Calculated properties

BeSnPAs (#24) by HSE06 => computed smallest direct gap 1.574 eV
W3S8O (Cmmm) by HSE06 => volume 26 Å³/atom
BaRh$_2$GaAs (#107), ε$_{biax}$ = -1% in the (100) plane by MS-PBEl => computed band gap 0.0 eV
Sc$_2$CuAl$_3$ (#166) by r2SCAN => phonon-limited resistivity at 300 K 16 μΩ cm
MgTiZn (#129) by PBEsol => energy of formation -0.1 eV/atom
ordered Zn$_{0.25}$Cd$_{0.75}$Te (#38) by r2SCAN => volume 35 Å³/atom
Pb$_2$ZnSe$_3$ (#9), fixed Cd$_2$ZnSe$_3$ cell by HSE06 => computed smallest direct gap 1.451 eV
SrZrO2S (P4mm) by PBEsol => mean electron mass 0.50 m_e
Pd$_5$Ge (#12) by PET-OMat-S (machine-learned potential) (remark: without LO-TO splitting) => top optical phonon 232 cm-1
ZrPtNiZn (#44) by SG4 => volume 15 Å³/atom
SrMgAuSi2 (I-4m2) by r2SCAN => energy of formation -0.5 eV/atom
PdNiGe (P4/nmm), +0.5% uniaxial strain along [001] by r2SCAN => volume 14 Å³/atom